Simulation summary

CoCuLuP2 (F222, orthorhombic) / SOGGA / computed energy band gap: 0.00 eV
VTaGe (P4/nmm, tetragonal), (100) surface, 8.9 Å film / PBEsol / work function: 4.35 eV
RbMgSb (P4/nmm), neutral Sb vacancy, 48-atom cell / r²SCAN+D3(BJ)-ATM / total magnetic moment per cell: 0.983 μB / max. atomic spin moment m_s: 0.056 μB
Sn4AgAuPd2 (P2/m, monoclinic), neutral Sn monovacancy (next to 2 Ag, 1 Au and 3 Pd), 32-atom cell, from the pure elements / PBEsol / defect formation energy: 1.97 eV
PtSSe, two-dimensional structure / mBEEF (remark: doubtful) / IP: 6.84 eV
Cs2InCl5 (I4mm), Cd substituting for In, 1 in 4 / r2SCAN / total magnetic moment per cell: 1 μB / max. atomic spin moment m_s: 0.165 μB
Ti2WC2Si (P63/mmc, hexagonal), Si-site Bi, 1 in 8 / PBEsol / energy of substitution: 1.58 eV
Zr6PdTe2 (P-62m), (10-10) surface, 6.7 Å film / HISS (remark: doubtful: it includes the strain energy of another functional's geometry) / surface formation energy: 1.51 J m⁻²
In2PdLa (Cmcm, orthorhombic), (001) surface, 7.5 Å film / mBEEF (remark: doubtful: it includes the strain energy of another functional's geometry) / surface formation energy: 1.05 J m⁻²
Rb2TeSeS4 (P1, triclinic) / PBEsol / volumetric mass density: 3.454 g/cm³ / average nearest-neighbor distance ⟨d_NN⟩: 2.466 angstrom / unit-cell edge length a: 6.037 angstrom / lattice constant b: 6.233 angstrom / lattice constant c: 7.132 angstrom / mean nearest-neighbour distance of Se: 2.283 angstrom
MoWNb2 (P4/mmm, tetragonal) / PBEsol / Debye temperature (elastic): 356.2 K
Y3LaO6 (R3, rhombohedral) / r2SCAN / computed maximum gap around the Fermi energy: 4.785 eV / computed E_LUMO − E_HOMO: 4.785 eV
α-copper(II) orthovanadate, Cu-site Mn (4-fold site), 1 in 6 / GAM (remark: doubtful: the moment doesn't fit the electron count, so bands are partly filled on this k-mesh) / total magnetic moment per cell: 5.054 μB / max. atomic spin moment m_s: 3.768 μB
Rh3WMg2 (P4/mmm, tetragonal), Mg-site Zn, 1 in 8 / r2SCAN / energy of substitution: -0.04 eV
cadmium telluride (CdTe) (Pbca, orthorhombic), (010) surface, 18.4 Å film / HLE17 / electron affinity χ: 4.86 eV; vs experiment: CdTe (zinc blende, F-43m): electron affinity = 4.28 eV (300 K)
NiZrGe (P4/nmm, tetragonal) / r2SCAN / mean atomic volume: 15.8 Å3/atom